When a substitutional Br impurity at the S site (next to 3 Ge and 3 Sc) in trigonal Sc2Ge2S5 [P-3m1] (substituted fraction x = 1/20) is calculated with rev-vdW-DF2, the substitutional energy is 1.1 eV.

We ran PET-OMAD-S (machine-learned potential) on a substitutional As impurity at the P site in zincblende InP [F-43m] (substituted fraction x = 1/16) and found that its substitutional energy is 0.0 eV.

We ran DFT (LDA) on a substitutional Zn impurity at the Ga site (next to 4 S) in tetragonal AgGaSeS [P-4] (substituted fraction x = 1/8) (remark: doubtful: it includes the strain energy of another functional's geometry) and found that its substitutional energy is 0.7 eV.

We ran DFT-PBEsol on Lu substituting for Yb in YbH2 [Pnma] (1 in 16) and found that its substitutional energy is 0.6 eV.

We ran DFT (LDA) on Pt substituting for Ag (site 2 of 2) in 4H-Ag [P63/mmc] (1 in 36) (remark: doubtful: it includes the strain energy of another functional's geometry) and found that its substitutional energy is 0.2 eV.

When a substitutional Se impurity at the P site (next to 4 Al) in tetragonal GaAl4P5 [I-4] (substituted fraction x = 1/15) is calculated with DFT-PBEsol, the substitutional energy is 0.5 eV.

When a substitutional Cl impurity at the S site (site 2 of 3) in monoclinic Zn5S3Se2 [Cm] (substituted fraction x = 1/9) is calculated with SevenNet-0 (machine-learned potential), the substitutional energy is 0.2 eV.

When a substitutional Si impurity at the Ga site in monoclinic InGaAlBSb4 [Cm] (substituted fraction x = 1/4) is calculated with DFT-r2SCAN, the substitutional energy is 1.2 eV.

When P substituting for S in PdPtSTe [R3m] (1 in 7) is calculated with r2SCAN+D3(BJ), the substitutional energy is -0.2 eV.

When a substitutional P impurity at the N site (next to 1 Al and 3 Ga) in rhombohedral GaAlN2 [R3m] (substituted fraction x = 1/14) is calculated with revPBE+D3(BJ) (remark: doubtful: it includes the strain energy of another functional's geometry), the substitutional energy is 2.8 eV.

We ran DFT-PBE on a substitutional Fe impurity at the Ru site in tetragonal LaRuSi [P4/nmm] (substituted fraction x = 1/8) (remark: doubtful: it includes the strain energy of another functional's geometry) and found that its substitutional energy is 0.8 eV.

We ran DFT-PBEsol on Mg substituting for Li in LiCaP [P31m] (1 in 9) and found that its substitutional energy is 1.2 eV.

When a substitutional Pb impurity at the In site in tetragonal KInTe2 [I4/mcm] (substituted fraction x = 1/8) is calculated with PET-OMat-S (machine-learned potential), the substitutional energy is 0.7 eV.

When a substitutional Se impurity at the Te site (3-fold site) in rhombohedral Al2Bi2Te3 [R-3m] (substituted fraction x = 1/12) is calculated with DFT-PBEsol, the substitutional energy is -0.5 eV.

We ran PBE+D3(BJ) on a substitutional Te impurity at the Br site (site 4 of 12) in monoclinic NaLiNb2Br12 [Pc] (substituted fraction x = 1/24) and found that its substitutional energy is 2.2 eV.

We ran RPBE on a substitutional Al impurity at the Co site in rhombohedral CoNiGe2Si2 [R3m] (substituted fraction x = 1/4) (remark: doubtful) and found that its substitutional energy is 2.1 eV.

We ran PET-MAD-S 1.6 (machine-learned potential) on a substitutional Al impurity at the Sn site (site 1 of 2) in orthorhombic Sn2GeSiO8 [Imm2] (substituted fraction x = 1/8) and found that its substitutional energy is -2.4 eV.

When S substituting for N (next to 2 In, 2 Sc and 2 Y) in YSc2InN4 [Pmmm] (1 in 16) is calculated with DFT-PBE (remark: doubtful: it includes the strain energy of another functional's geometry), the substitutional energy is 1.1 eV.

We ran PBEsol+D3(BJ) on a substitutional Sn impurity at the Al site (site 2 of 4) in monoclinic Al8As7Sb [C2] (substituted fraction x = 1/16) (remark: doubtful: it includes the strain energy of another functional's geometry) and found that its substitutional energy is 1.4 eV.

We ran SevenNet-0 (machine-learned potential) on a substitutional Ge impurity at the Si site in monoclinic Hg6Si2O7 [C2/m] (substituted fraction x = 1/4) and found that its substitutional energy is 3.4 eV.

When Ge substituting for As in Al2AsSb [P-4m2] (1 in 8) is calculated with DFT-PBEsol, the substitutional energy is 1.4 eV.

We ran PET-OMat-S+D3(BJ) (machine-learned potential) on Ga substituting for Ge in β-Ge3N4 [P63/m] (1 in 12) and found that its substitutional energy is 0.6 eV.

When Sn substituting for Ti (next to 1 C and 5 N) in Hf2Ti6CN7 [I4/mmm] (1 in 12) is calculated with DFT-PBE (remark: doubtful: it includes the strain energy of another functional's geometry), the substitutional energy is 7.1 eV.

When a substitutional P impurity at the N site in beta-GaN (substituted fraction x = 1/27) is calculated with DFT-PBEsol, the substitutional energy is 2.4 eV.

When a substitutional Hg impurity at the Cu site in stannite Cu2ZnSnSe4 (substituted fraction x = 1/8) is calculated with vdW-DF-cx (remark: doubtful: it includes the strain energy of another functional's geometry), the substitutional energy is 0.2 eV.

When a substitutional Zr impurity at the La site in D03 Mg3La (substituted fraction x = 1/8) is calculated with DFT (LDA) (remark: doubtful), the substitutional energy is 1.3 eV.

When a substitutional Pb impurity at the Ga site in rhombohedral GaAl3Sb4 [R3m] (substituted fraction x = 1/4) is calculated with DFT (LDA) (remark: doubtful: it includes the strain energy of another functional's geometry), the substitutional energy is 1.2 eV.

We ran MACE-MPA-0 (machine-learned potential) on Nb substituting for Ta in TaTi3Si4 [Pmmm] (1 in 4) and found that its substitutional energy is -0.3 eV.

We ran PBE+D3 on a substitutional Bi impurity at the Se site in monoclinic Sn2S3Se [P2/m] (substituted fraction x = 1/4) (remark: doubtful: it includes the strain energy of another functional's geometry) and found that its substitutional energy is 1.4 eV.

When a substitutional Sn impurity at the Hf site in trigonal HfMoCN [P3m1] (substituted fraction x = 1/9) is calculated with PET-OMat-S (machine-learned potential), the substitutional energy is 3.9 eV.

When a substitutional Br impurity at the Te site in rhombohedral PtTe [R-3m] (+1% biaxial strain in the (0001) plane, 1/14 doping) is calculated with PET-OMat-S (machine-learned potential), the substitutional energy is 0.3 eV.

When a substitutional Fe impurity at the Pd site in tetragonal PdCoSi4 [P4/mmm] (substituted fraction x = 1/4) is calculated with DFT-PBEsol, the substitutional energy is -0.3 eV.